Task: estimate the MACE-MPA-0 (machine-learned potential) result for RhCuAl₂ (space group P6₃mc).
Answer: stiffness matrix element C44 38.60 GPa, ν_VRH 0.321, polycrystalline longitudinal elastic wave velocity v_l 5.873 km/s, aggregate shear-wave velocity V_S 3.015 km/s and Θ_D (elastic) 411.8 K

Q: What does Stillinger-Weber (force field) give for Cd3Zn3S5Se (space group P3m1)?
A: The stiffness matrix element C44 is 33.22 GPa, the ν_VRH is 0.283, the polycrystalline longitudinal elastic wave velocity v_l is 5.171 km/s, the aggregate shear-wave velocity V_S is 2.843 km/s and the Θ_D (elastic) is 333.3 K.

Task: estimate the PET-OMat-S (machine-learned potential) result for NiCo₃GeSi₃ (space group R3).
Answer: stiffness matrix element C44 82.48 GPa, ν_VRH 0.297, polycrystalline longitudinal elastic wave velocity v_l 6.575 km/s, aggregate shear-wave velocity V_S 3.535 km/s and Θ_D (elastic) 522.5 K

Task: estimate the MACE-MPA-0 (machine-learned potential) result for Cu6Te3Se (space group R3).
Answer: stiffness matrix element C44 11.68 GPa, ν_VRH 0.366, polycrystalline longitudinal elastic wave velocity v_l 3.254 km/s, aggregate shear-wave velocity V_S 1.497 km/s and Θ_D (elastic) 186.0 K

Q: What does PET-OMat-S (machine-learned potential) give for Nb₂PtCu (space group I4/mmm)?
A: The stiffness matrix element C44 is 106.0 GPa and the ν_VRH is 0.327.

Task: estimate the PET-OMat-S (machine-learned potential) result for Rb2Ca2PAs (space group P4mm).
Answer: stiffness matrix element C44 6.72 GPa, ν_VRH 0.280, polycrystalline longitudinal elastic wave velocity v_l 3.561 km/s, aggregate shear-wave velocity V_S 1.969 km/s and Θ_D (elastic) 200.3 K

Task: estimate the PET-MAD-S 1.6 (machine-learned potential) result for K₂Na₂SeTe (space group P4mm).
Answer: stiffness matrix element C44 11.19 GPa, ν_VRH 0.251, polycrystalline longitudinal elastic wave velocity v_l 3.573 km/s, aggregate shear-wave velocity V_S 2.061 km/s and Θ_D (elastic) 215.5 K

Q: What does Stillinger-Weber (force field) give for Zn₃STe₂ (space group P6₃mc)?
A: The stiffness matrix element C44 is 25.58 GPa, the ν_VRH is 0.329, the polycrystalline longitudinal elastic wave velocity v_l is 4.889 km/s, the aggregate shear-wave velocity V_S is 2.468 km/s and the Θ_D (elastic) is 279.9 K.

Task: estimate the PET-MAD-S 1.6 (machine-learned potential) result for CsGaPH (space group P3m1).
Answer: stiffness matrix element C44 27.23 GPa, ν_VRH 0.258, polycrystalline longitudinal elastic wave velocity v_l 4.028 km/s, aggregate shear-wave velocity V_S 2.300 km/s and Θ_D (elastic) 268.2 K

Q: What does MACE-MPA-0 (machine-learned potential) give for BeZn2CdTe4 (space group P-42m)?
A: The stiffness matrix element C44 is 27.86 GPa, the ν_VRH is 0.316, the polycrystalline longitudinal elastic wave velocity v_l is 3.699 km/s, the aggregate shear-wave velocity V_S is 1.918 km/s and the Θ_D (elastic) is 206.7 K.

Task: estimate the PET-OMat-S (machine-learned potential) result for TiNbSiC (space group P3̄m1).
Answer: stiffness matrix element C44 143.4 GPa, ν_VRH 0.251, polycrystalline longitudinal elastic wave velocity v_l 7.582 km/s, aggregate shear-wave velocity V_S 4.371 km/s and Θ_D (elastic) 605.9 K

Q: What does SevenNet-l3i5 (machine-learned potential) give for Ti₂RhPtGa₂ (space group P6̄m2)?
A: The stiffness matrix element C44 is 15.12 GPa, the ν_VRH is 0.434, the polycrystalline longitudinal elastic wave velocity v_l is 4.593 km/s, the aggregate shear-wave velocity V_S is 1.570 km/s and the Θ_D (elastic) is 213.7 K.

Task: estimate the PET-OMat-S (machine-learned potential) result for Cs₃LiMoWO₈ (space group P3m1).
Answer: stiffness matrix element C44 2.61 GPa, ν_VRH 0.346, polycrystalline longitudinal elastic wave velocity v_l 2.398 km/s, aggregate shear-wave velocity V_S 1.163 km/s and Θ_D (elastic) 138.8 K

Q: What does PET-MAD-S 1.6 (machine-learned potential) give for NbMo₃ (space group P4₂/mmc)?
A: The stiffness matrix element C44 is 63.75 GPa, the ν_VRH is 0.334, the polycrystalline longitudinal elastic wave velocity v_l is 5.528 km/s, the aggregate shear-wave velocity V_S is 2.763 km/s and the Θ_D (elastic) is 363.6 K.

Task: estimate the PET-OMAD-S (machine-learned potential) result for VW₃CN₃ (space group P6̄m2).
Answer: stiffness matrix element C44 189.6 GPa, ν_VRH 0.273, polycrystalline longitudinal elastic wave velocity v_l 6.623 km/s, aggregate shear-wave velocity V_S 3.704 km/s and Θ_D (elastic) 574.6 K

Q: What does DFT (PBEsol) give for ScAgCuCd (space group F-43m)?
A: The stiffness matrix element C44 is 60.23 GPa and the ν_VRH is 0.355.

Q: What does DFT (LDA) give for CaSn2S3 (space group I4/mmm)?
A: The stiffness matrix element C44 is 18.12 GPa, the ν_VRH is 0.276, the polycrystalline longitudinal elastic wave velocity v_l is 4.953 km/s, the aggregate shear-wave velocity V_S is 2.753 km/s and the Θ_D (elastic) is 322.5 K.

Q: What does PET-MAD-S 1.6 (machine-learned potential) give for MgZr2Ge (space group P4/mmm)?
A: The stiffness matrix element C44 is 68.23 GPa, the ν_VRH is 0.304, the polycrystalline longitudinal elastic wave velocity v_l is 4.872 km/s, the aggregate shear-wave velocity V_S is 2.586 km/s and the Θ_D (elastic) is 319.0 K.

Task: estimate the MACE-MPA-0 (machine-learned potential) result for LiCo₂GaO₄ (space group I4̄2m) (remark: not the ground state).
Answer: stiffness matrix element C44 72.53 GPa and ν_VRH 0.315

Task: estimate the SevenNet-l3i5 (machine-learned potential) result for Au2Pd3In (space group P-6m2).
Answer: stiffness matrix element C44 16.51 GPa, ν_VRH 0.426, polycrystalline longitudinal elastic wave velocity v_l 3.362 km/s, aggregate shear-wave velocity V_S 1.203 km/s and Θ_D (elastic) 156.3 K

Q: What does MACE-MPA-0 (machine-learned potential) give for La₂NiN₂ (space group I4/mmm)?
A: The stiffness matrix element C44 is 24.04 GPa, the ν_VRH is 0.324, the polycrystalline longitudinal elastic wave velocity v_l is 4.545 km/s, the aggregate shear-wave velocity V_S is 2.321 km/s and the Θ_D (elastic) is 301.0 K.

Q: What does DFT (LDA) give for ordered Ga₀.₄Al₀.₆Bi (space group I4̄m2)?
A: The stiffness matrix element C44 is 32.59 GPa, the ν_VRH is 0.267, the polycrystalline longitudinal elastic wave velocity v_l is 3.441 km/s, the aggregate shear-wave velocity V_S is 1.940 km/s and the Θ_D (elastic) is 205.1 K.

Q: What does PET-OMAD-S (machine-learned potential) give for Na₂CdS₂ (space group P3m1)?
A: The stiffness matrix element C44 is 16.74 GPa, the ν_VRH is 0.292, the polycrystalline longitudinal elastic wave velocity v_l is 4.011 km/s, the aggregate shear-wave velocity V_S is 2.175 km/s and the Θ_D (elastic) is 258.1 K.

Task: estimate the PET-OMat-S (machine-learned potential) result for Al₂SiTe (space group I4̄2d).
Answer: stiffness matrix element C44 35.54 GPa, ν_VRH 0.276, polycrystalline longitudinal elastic wave velocity v_l 5.303 km/s, aggregate shear-wave velocity V_S 2.948 km/s and Θ_D (elastic) 326.1 K

Task: estimate the PET-OMAD-S (machine-learned potential) result for Au₂CdSiTe₄ (space group I4̄2m).
Answer: stiffness matrix element C44 21.98 GPa, ν_VRH 0.367, polycrystalline longitudinal elastic wave velocity v_l 3.260 km/s, aggregate shear-wave velocity V_S 1.495 km/s and Θ_D (elastic) 160.7 K

Q: What does DFT (PBEsol) give for Cu₃Ni (space group Pm3̄m)?
A: The stiffness matrix element C44 is 98.33 GPa, the ν_VRH is 0.352, the polycrystalline longitudinal elastic wave velocity v_l is 5.355 km/s, the aggregate shear-wave velocity V_S is 2.559 km/s and the Θ_D (elastic) is 385.3 K.

Task: estimate the SevenNet-l3i5+D3(BJ) (machine-learned potential) result for lithium zirconium chloride (space group R3̄).
Answer: stiffness matrix element C44 5.04 GPa and ν_VRH 0.219

Task: estimate the PET-OMat-S (machine-learned potential) result for Ag₂CdSnTe₄ (space group I4̄2m).
Answer: stiffness matrix element C44 17.89 GPa, ν_VRH 0.351, polycrystalline longitudinal elastic wave velocity v_l 3.019 km/s, aggregate shear-wave velocity V_S 1.445 km/s and Θ_D (elastic) 148.0 K

Q: What does MACE-MPA-0 (machine-learned potential) give for Ta₃Mo₄ (space group R3m)?
A: The stiffness matrix element C44 is 123.2 GPa, the ν_VRH is 0.351, the polycrystalline longitudinal elastic wave velocity v_l is 5.618 km/s, the aggregate shear-wave velocity V_S is 2.692 km/s and the Θ_D (elastic) is 352.8 K.

Q: What does MACE-MPA-0 (machine-learned potential) give for ordered Fe₃Sn₀.₅Ge₀.₅ (space group P4/mmm)?
A: The stiffness matrix element C44 is 104.3 GPa, the ν_VRH is 0.333, the polycrystalline longitudinal elastic wave velocity v_l is 5.218 km/s, the aggregate shear-wave velocity V_S is 2.613 km/s and the Θ_D (elastic) is 371.0 K.

Task: estimate the MACE-MPA-0 (machine-learned potential) result for BaIrNiCu (space group R3m).
Answer: stiffness matrix element C44 11.87 GPa and ν_VRH 0.324

Task: estimate the MACE-MPA-0 (machine-learned potential) result for VAl₂W₃ (space group P4/mmm).
Answer: stiffness matrix element C44 71.19 GPa and ν_VRH 0.370